Calculated properties

Ag2CaSiS4 (Pmn21) / SCAN / absorption edge at α = 10 μm⁻¹ 3.470 eV / reflectance at 589 nm 18.59 % / refractive index at 589 nm 2.516 / optical constant k at λ = 589 nm 0.000 / refractive index at 193 nm 2.078 / optical constant k at λ = 193 nm 1.388
cubic CrCs$_2$Br$_6$ (Fm$\bar{3}$m), +2% uniaxial strain along [110] / r²SCAN / volume per atom 34.5 Å3/atom